{"formula": "ferroelectric orthorhombic hafnium oxide", "case": "C_O–Ta_Hf, charge state -3, 4-fold coordinated O site, C1 symmetry", "xc": "PBEsol at r²SCAN's lattice", "bond length C-Ta (at the defect) [Å]": 1.974}